{"compound": "Ru_ad on hcp Ru(11-21)", "system": "bulk-truncated surface, enlarged supercell with 140 sites", "method": "RPBE", "remark": "not checked against measurements; this ideal face wouldn't be stable in equilibrium", "formation energy (against the bulk) [eV]": 0.11}
{"compound": "an isolated pair of neutral Ni and Tl atoms", "system": "lowest electronic state found", "method": "scalar-relativistic r2SCAN", "energy of the next electron configuration found above the lowest (2.2 Å apart) [eV]": 0.39}